DFT results

calcium antimonide (Ca2Sb) in P4/nmm
functional: r²SCAN+rVV10
average QTAIM atomic volume of Ca: 16.8 Å^3
average QTAIM atomic volume of Sb: 55.1 Å^3

bcc elemental tantalum
functional: DFT (r2SCAN)
average QTAIM atomic volume of Ta: 18.1 Å^3

chalcopyrite lithium indium ditelluride
functional: r²SCAN+rVV10
average QTAIM atomic volume of Li: 4.0 Å^3
average QTAIM atomic volume of In: 24.5 Å^3
average QTAIM atomic volume of Te: 51.1 Å^3

Sr2Rh2Br in P63/mmc
functional: r²SCAN+rVV10
average QTAIM atomic volume of Sr: 20.4 Å^3
average QTAIM atomic volume of Rh: 26.7 Å^3
average QTAIM atomic volume of Br: 41.9 Å^3

Hg2SnF8 in C2/m
functional: DFT (r2SCAN)
average QTAIM atomic volume of Hg: 17.2 Å^3
average QTAIM atomic volume of Sn: 9.2 Å^3
average QTAIM atomic volume of F: 14.3 Å^3

intermetallic Ti3Ni2IrAl3 in P-62m
functional: DFT (r2SCAN)
average QTAIM atomic volume of Ti: 10.6 Å^3
average QTAIM atomic volume of Ni: 20.8 Å^3
average QTAIM atomic volume of Ir: 29.3 Å^3
average QTAIM atomic volume of Al: 8.7 Å^3

intermetallic Ag12Ga3Sn in P4/mmm
functional: DFT (r2SCAN)
average QTAIM atomic volume of Ag: 17.6 Å^3
average QTAIM atomic volume of Ga: 15.8 Å^3
average QTAIM atomic volume of Sn: 20.3 Å^3

Ca2FeAl2HSi4BO16 in P-1
functional: r²SCAN+U
average QTAIM atomic volume of Ca: 12.2 Å^3
average QTAIM atomic volume of Fe: 10.7 Å^3
average QTAIM atomic volume of Al: 3.2 Å^3
average QTAIM atomic volume of H: 1.7 Å^3
average QTAIM atomic volume of Si: 2.8 Å^3
average QTAIM atomic volume of B: 1.2 Å^3

intermetallic WRh8 in I4/mmm
functional: DFT (r2SCAN)
average QTAIM atomic volume of W: 12.4 Å^3
average QTAIM atomic volume of Rh: 14.1 Å^3

zinc indium fluoride (ZnInF5) in C2/c
functional: DFT (r2SCAN)
average QTAIM atomic volume of Zn: 9.3 Å^3
average QTAIM atomic volume of In: 11.2 Å^3
average QTAIM atomic volume of F: 15.4 Å^3

intermetallic Li4MgGa in P6/mmm
functional: DFT (r2SCAN)
average QTAIM atomic volume of Li: 4.1 Å^3
average QTAIM atomic volume of Mg: 29.7 Å^3
average QTAIM atomic volume of Ga: 56.8 Å^3

intermetallic La2Rh3ZnSn4 in P-4m2
functional: DFT (r2SCAN)
average QTAIM atomic volume of La: 23.1 Å^3
average QTAIM atomic volume of Rh: 23.1 Å^3
average QTAIM atomic volume of Zn: 17.1 Å^3
average QTAIM atomic volume of Sn: 22.3 Å^3

La2MnAgAs2O2 in P-4m2
functional: DFT (r2SCAN)
average QTAIM atomic volume of La: 20.1 Å^3
average QTAIM atomic volume of Mn: 13.7 Å^3
average QTAIM atomic volume of Ag: 19.9 Å^3
average QTAIM atomic volume of As: 28.0 Å^3
average QTAIM atomic volume of O: 13.5 Å^3

Sc8C4N in R-3m
functional: DFT (r2SCAN)
average QTAIM atomic volume of Sc: 13.1 Å^3
average QTAIM atomic volume of C: 18.2 Å^3
average QTAIM atomic volume of N: 17.4 Å^3

intermetallic Dy2Rh3Sn5 in Cmc21
functional: DFT (r2SCAN)
average QTAIM atomic volume of Dy: 17.0 Å^3
average QTAIM atomic volume of Rh: 21.8 Å^3
average QTAIM atomic volume of Sn: 21.9 Å^3

intermetallic Sr3Au2Al3 in Cmcm
functional: DFT (r2SCAN)
average QTAIM atomic volume of Sr: 21.5 Å^3
average QTAIM atomic volume of Au: 39.4 Å^3
average QTAIM atomic volume of Al: 23.7 Å^3

intermetallic Y5PtAg4 in P4/mmm
functional: DFT (r2SCAN)
average QTAIM atomic volume of Y: 16.6 Å^3
average QTAIM atomic volume of Pt: 30.2 Å^3
average QTAIM atomic volume of Ag: 29.9 Å^3

intermetallic AuBi3 in P21/m
functional: r²SCAN+rVV10
average QTAIM atomic volume of Au: 24.7 Å^3
average QTAIM atomic volume of Bi: 29.8 Å^3

TlBi3O4Br2 in Amm2
functional: DFT (r2SCAN)
average QTAIM atomic volume of Tl: 26.9 Å^3
average QTAIM atomic volume of Bi: 21.0 Å^3
average QTAIM atomic volume of O: 13.7 Å^3
average QTAIM atomic volume of Br: 34.3 Å^3

yttrium molybdenum nitride (YMoN2) in Pnma
functional: DFT (r2SCAN)
average QTAIM atomic volume of Y: 11.8 Å^3
average QTAIM atomic volume of Mo: 12.8 Å^3
average QTAIM atomic volume of N: 11.7 Å^3

nickel rhodium selenide (Ni3Rh3Se8) in R-3m
functional: DFT (r2SCAN)
average QTAIM atomic volume of Ni: 13.1 Å^3
average QTAIM atomic volume of Rh: 15.0 Å^3
average QTAIM atomic volume of Se: 21.7 Å^3

intermetallic La3CoAl3Sn2 in P-62m
functional: DFT (r2SCAN)
average QTAIM atomic volume of La: 23.7 Å^3
average QTAIM atomic volume of Co: 21.7 Å^3
average QTAIM atomic volume of Al: 19.7 Å^3
average QTAIM atomic volume of Sn: 34.8 Å^3

Mg3PdAu4 in P4/mmm
functional: DFT (r2SCAN)
average QTAIM atomic volume of Mg: 5.6 Å^3
average QTAIM atomic volume of Pd: 17.9 Å^3
average QTAIM atomic volume of Au: 25.3 Å^3

strontium molybdenum nitride (SrMoN3) in P1
functional: DFT (r2SCAN)
average QTAIM atomic volume of Sr: 16.8 Å^3
average QTAIM atomic volume of Mo: 11.3 Å^3
average QTAIM atomic volume of N: 14.5 Å^3